{"formula": "La4GeSbTe2", "sg": "P2/m", "xc": "r²SCAN+rVV10", "incompressibility [GPa]": 59}
{"formula": "tetragonal Fe1 O4 Sb1", "sg": "I4₁md", "xc": "r²SCAN+U", "magnetization M [μB/atom]": 0.00}